Simulation summary

According to DD-PBE0 on HSE06 geometries, the Ta–Si complex (Ta(Hf)–Si(Hf)) in o-hafnium(IV) oxide (Pca2_1, No. 29) (charge -2, spin 1/2, about C1 symmetry, nucleus: Hf with 7 O at 2.03 to 2.25 Å, 3.48 Å from the atom with the most spin) (remark: hardly checked against measurements for such a metal; the electron may be partly the host's own; the isotropic part lacks core polarization) has an isotropic ¹⁷⁷Hf hyperfine coupling a of 11.5 MHz and an axial ¹⁷⁷Hf hyperfine coupling b (A∥ = a + 2b) of 0.38 MHz.